Calculated properties

ZnIn2S4 (indium zinc sulfide) (space group R3m, No. 160) was studied in G0W0 with spin-orbit coupling, where its calculated band gap E_g equals 1.31 eV. Measurements on ZnIn2S4 (phase not stated) find a band gap of 2.3 eV.